DFT results

formula, method, remark, result
amorphous (Bi2O3)0.333(TiO2)0.667, r2SCAN+rVV10, a learned potential made the glass, density 6.709 g/cm³; Young's modulus 75.3 GPa; mean coordination of the cations 5.68; mean bond length 2.144 Å; formation energy -2.42 eV/atom
amorphous H45B30N25 (ρ = 1.892 g/cm³), r2SCAN meta-GGA, a learned potential made the glass, static dielectric constant 5.75
amorphous N51Si49 at 2.551 g/cm³, r2SCAN meta-GGA, a learned potential made the glass, static dielectric constant 8.99
amorphous (HfO2)0.913(Lu2O3)0.087, r2SCAN+rVV10, a learned potential made the glass, density 9.372 g/cm³; Young's modulus 146 GPa; mean coordination of the cations 6.36; mean bond length 2.127 Å; formation energy -3.74 eV/atom
Co64Fe15Y6B15 glass (at.%), r2SCAN meta-GGA, a learned potential made the glass, density 7.816 g/cm³; mean coordination 12.1; mean bond length 2.504 Å; formation energy 0.00639 eV/atom
amorphous Sb45As5Se50, r2SCAN+rVV10, a learned potential made the glass, density 5.367 g/cm³; Young's modulus 21.6 GPa; mean coordination 2.63; mean bond length 2.678 Å; formation energy -0.131 eV/atom
amorphous (ZrO2)0.5(PbO)0.25(TiO2)0.25, r2SCAN+rVV10, a learned potential made the glass, density 5.874 g/cm³; Young's modulus 89.3 GPa; mean coordination of the cations 5.85; mean bond length 2.165 Å; formation energy -3.12 eV/atom
amorphous Ge13Se50Te37, r2SCAN with HSE06's shift, a learned potential made the glass, refractive index at 1550 nm 3.568